First-principles data

the gas-phase reaction Zr(iPr)(NMe2)3 → ZrH(NMe2)3 + propene by transition-state theory on r²SCAN-D4//PBE0-D3(BJ) (remark: not checked against measurements) -> log10 of the high-pressure rate constant in s⁻¹ (200 °C) -0.8, log10 of the high-pressure rate constant in s⁻¹ (300 °C) 1.5, log10 of the high-pressure rate constant in s⁻¹ (400 °C) 3.2
gas-phase reaction In(NHMe)3 → InH(NHMe)2 + HN=CH2 by transition-state theory on ωB97M-V//PBE0-D3(BJ) (remark: not checked against measurements) -> log10 of the high-pressure rate constant in s⁻¹ (200 °C) -5.8, log10 of the high-pressure rate constant in s⁻¹ (300 °C) -2.5, log10 of the high-pressure rate constant in s⁻¹ (400 °C) -0.1
the gas-phase reaction SiMe3(OiPr) → SiHMe3 + Me2CO by transition-state theory on r²SCAN-D4//PBE0-D3(BJ) (remark: not checked against measurements) -> log10 of the high-pressure rate constant in s⁻¹ (200 °C) -17.8, log10 of the high-pressure rate constant in s⁻¹ (300 °C) -12.4, log10 of the high-pressure rate constant in s⁻¹ (400 °C) -8.6
gas-phase reaction Se(NiPr2)2 → SeH(NiPr2) + iPrN=CMe2 by transition-state theory on ωB97M(2)//PBE0-D3(BJ) (remark: not checked against measurements) -> log10 of the high-pressure rate constant in s⁻¹ (200 °C) -5.6, log10 of the high-pressure rate constant in s⁻¹ (300 °C) -2.3, log10 of the high-pressure rate constant in s⁻¹ (400 °C) 0.0
gas-phase reaction InH2(iPr) → InH + C3H8 by transition-state theory on ωB97M-V (remark: not checked against measurements; a structure keeps a stray imaginary mode; a lower saddle may have been missed) -> log10 of the high-pressure rate constant in s⁻¹ (200 °C) -13.0, log10 of the high-pressure rate constant in s⁻¹ (300 °C) -8.4, log10 of the high-pressure rate constant in s⁻¹ (400 °C) -5.2
gas-phase reaction Si(OEt)4 → SiH(OEt)3 + MeCHO by transition-state theory on r²SCAN-D4//PBE0-D3(BJ) (remark: not checked against measurements) -> log10 of the high-pressure rate constant in s⁻¹ (200 °C) -18.3, log10 of the high-pressure rate constant in s⁻¹ (300 °C) -12.7, log10 of the high-pressure rate constant in s⁻¹ (400 °C) -8.8
gas-phase reaction SeH(iBu) → SeH2 + Me2C=CH2 by transition-state theory on r²SCAN-D4//PBE0-D3(BJ) (remark: not checked against measurements) -> log10 of the high-pressure rate constant in s⁻¹ (200 °C) -12.4, log10 of the high-pressure rate constant in s⁻¹ (300 °C) -7.8, log10 of the high-pressure rate constant in s⁻¹ (400 °C) -4.5
gas-phase reaction GeMe3(NHtBu) → GeMe3(NH2) + Me2C=CH2 by transition-state theory on PBE0-D3(BJ) (remark: not checked against measurements) -> log10 of the high-pressure rate constant in s⁻¹ (200 °C) -16.3, log10 of the high-pressure rate constant in s⁻¹ (300 °C) -11.1, log10 of the high-pressure rate constant in s⁻¹ (400 °C) -7.5
the gas-phase reaction BMe2(iPr) → BHMe2 + propene by transition-state theory on ωB97M(2)//PBE0-D3(BJ) (remark: not checked against measurements) -> log10 of the high-pressure rate constant in s⁻¹ (200 °C) -3.4, log10 of the high-pressure rate constant in s⁻¹ (300 °C) -0.7, log10 of the high-pressure rate constant in s⁻¹ (400 °C) 1.3
gas-phase reaction Y(OMe)3 → YH(OMe)2 + HCHO by transition-state theory on CCSD(T)//PBE0-D3(BJ) (remark: not checked against measurements; the saddle lies below the separated products) -> log10 of the high-pressure rate constant in s⁻¹ (200 °C) -11.2, log10 of the high-pressure rate constant in s⁻¹ (300 °C) -6.1, log10 of the high-pressure rate constant in s⁻¹ (400 °C) -2.5
gas-phase reaction Ga(OtBu) → Ga(OH) + Me2C=CH2 by transition-state theory on ωB97M(2)//PBE0-D3(BJ) (remark: not checked against measurements) -> log10 of the high-pressure rate constant in s⁻¹ (200 °C) -14.9, log10 of the high-pressure rate constant in s⁻¹ (300 °C) -9.9, log10 of the high-pressure rate constant in s⁻¹ (400 °C) -6.4
gas-phase reaction Sn(NEt2)2 → Sn(NHEt)(NEt2) + C2H4 by transition-state theory on r²SCAN-D4//PBE0-D3(BJ) (remark: not checked against measurements) -> log10 of the high-pressure rate constant in s⁻¹ (200 °C) -13.5, log10 of the high-pressure rate constant in s⁻¹ (300 °C) -8.8, log10 of the high-pressure rate constant in s⁻¹ (400 °C) -5.5
the gas-phase reaction Ti(C5Me5)(NMe2)3 → Ti(C5Me5)H(NMe2)2 + MeN=CH2 by transition-state theory on r²SCAN-D4//PBE0-D3(BJ) (remark: not checked against measurements) -> log10 of the high-pressure rate constant in s⁻¹ (200 °C) -10.3, log10 of the high-pressure rate constant in s⁻¹ (300 °C) -6.2, log10 of the high-pressure rate constant in s⁻¹ (400 °C) -3.4
gas-phase reaction ScEt3 → ScHEt2 + C2H4 by transition-state theory on PBE0-D3(BJ) (remark: not checked against measurements; the saddle lies below the separated products) -> log10 of the high-pressure rate constant in s⁻¹ (200 °C) 3.0, log10 of the high-pressure rate constant in s⁻¹ (300 °C) 4.7, log10 of the high-pressure rate constant in s⁻¹ (400 °C) 5.9
gas-phase reaction GaH2(OMe) → GaH + MeOH by transition-state theory on r²SCAN-D4//PBE0-D3(BJ) (remark: not checked against measurements) -> log10 of the high-pressure rate constant in s⁻¹ (200 °C) -10.4, log10 of the high-pressure rate constant in s⁻¹ (300 °C) -6.1, log10 of the high-pressure rate constant in s⁻¹ (400 °C) -3.1
gas-phase reaction GeCl3(O2CH) → GeHCl3 + CO2 by transition-state theory on CCSD(T)//PBE0-D3(BJ) (remark: not checked against measurements) -> log10 of the high-pressure rate constant in s⁻¹ (200 °C) -10.6, log10 of the high-pressure rate constant in s⁻¹ (300 °C) -6.5, log10 of the high-pressure rate constant in s⁻¹ (400 °C) -3.5